Calculated properties

formula; symmetry; theory; R at λ = 450 nm [%]; R at λ = 550 nm [%]; R at λ = 633 nm [%]; R at λ = 650 nm [%]
La₂PdPt₃P₄; P-4m2; DFT (r2SCAN); 43; 41; 45; 45
ZrPtCu; I4mm; DFT (r2SCAN); 39; 46; 46; 46